Computed values

Formula; Space group; System; Functional; Result
YGaAl6N8; #111; Ba_Y center, site fraction 1/4; MS0; "net spin magnetization integrated over the cell 1 Bohr magnetons; maximum site-projected spin moment 0.141 Bohr magnetons"
BaMg2FeH8; #164; (10-10) surface, film thickness 7.8 Å; HISS; calculated bandgap energy 4.6 eV